Task: estimate the vdW-DF-C09 result for Ti2RuAl3 (P3m1, trigonal).
Answer: atomic volume 16 Å³/atom

Task: estimate the DFT (PBEsol) result for RuPtNiAl3 (P4mm, tetragonal).
Answer: atomic volume 13 Å³/atom

Task: estimate the rev-vdW-DF2 result for NbV2In3 (C2/m, monoclinic).
Answer: atomic volume 18 Å³/atom

Q: What does MACE-MPA-0+D3(BJ) (machine-learned potential) give for LiNbOsSi (F-43m)?
A: The atomic volume is 14 Å³/atom.